HSE run on ZnCd2Hg4STe6 (Cm) finished: mixing enthalpy with respect to Cm Cd3Hg4STe6 and Cm Zn3Hg4STe6 = -2.425 meV per atom